Calculated properties

A (11-20)-oriented surface of rhombohedral GaInPAs (R3m, #160) (10.3-Å-thick slab) was studied in MACE-MPA-0 (machine-learned potential), where its surface energy equals 0.50 J/m².
Within GGA-PBEsol, a (10-10)-oriented surface of wurtzite InN (P6_3mc, #186) (9.2-Å-thick slab) is found to have a surface energy of 1.34 J/m².
A (0001)-oriented surface of rhombohedral Ag (R-3m, #166) (7.1-Å-thick slab) was studied in SCC-DFTB (tight binding), where its surface energy equals 1.08 J/m². Measurements on Ag (Fm-3m) find a mean surface energy of 1.14 J/m² (crystal-vapor).
Within PET-OMat-S (machine-learned potential), a (100)-oriented surface of orthorhombic NiGe (Pnma, #62) (8.0-Å-thick slab) is found to have a surface energy of 1.63 J/m².
Within MACE-MPA-0 (machine-learned potential), a (11-20)-oriented surface of rhombohedral NiCuSeTe (R3m, #160) (7.3-Å-thick slab) is found to have a surface energy of 0.10 J/m².
A (001)-oriented surface of cubic KI (Fm-3m, #225) (14.0-Å-thick slab) was studied in LDA (remark: doubtful: it includes the strain energy of another functional's geometry), where its surface energy equals 0.15 J/m². As measured, it has a surface energy of 0.139 J/m² ((001) face, extrapolated to 0 K, cleavage or contact angle).
Within LDA, a (10-10)-oriented surface of wurtzite BP (P6_3mc, #186) (11.0-Å-thick slab) (remark: doubtful: it includes the strain energy of another functional's geometry) is found to have a surface energy of 1.76 J/m².
Within rigid-ion Morse (force field), a (001)-oriented surface of periclase (MgO) (12.8-Å-thick slab) is found to have a surface energy of 1.11 J/m². Experiment gives the (001) surface of MgO (Fm-3m) a surface energy of 1.2 J/m² ((001) face, extrapolated to 0 K).
Within GGA-PBE, the (11-20) surface of In2GaSb3 (P3m1) (6.8 Å film) (remark: doubtful: it includes the strain energy of another functional's geometry) is found to have a surface energy of 0.40 J/m².
Within PET-OMat-S (machine-learned potential), a (001)-oriented surface of orthorhombic NbHf2N3 (Immm, #71) (4.7-Å-thick slab) is found to have a surface energy of 2.36 J/m².
A (001)-oriented surface of orthorhombic MnLaSi2 (Cmcm, #63) (8.1-Å-thick slab) was studied in PET-OMat-S (machine-learned potential), where its surface energy equals 1.28 J/m².
A (001)-oriented surface of orthorhombic Mg6SiSn2 (Immm, #71) (14.0-Å-thick slab) was studied in PET-MAD-S 1.6 (machine-learned potential), where its surface energy equals 0.76 J/m².
Within MACE-MPA-0 (machine-learned potential), a (100)-oriented surface of monoclinic Cu5Pt (C2/m, #12) (10.5-Å-thick slab) is found to have a surface energy of 1.45 J/m².
The (11-20) surface of InAlAsBi (R3m) (15.6 Å film) was studied in GGA-PBE, where its surface energy equals 0.40 J/m².
Within optB88-vdW, the (100) surface of CoPdGe (P4/nmm) (5.4 Å film) (remark: doubtful: it includes the strain energy of another functional's geometry) is found to have a surface energy of 1.76 J/m².
The (11-20) surface of LiScS2 (P-6m2) (8.7 Å film) was studied in GGA-PBE (remark: doubtful: it includes the strain energy of another functional's geometry), where its surface energy equals 0.34 J/m².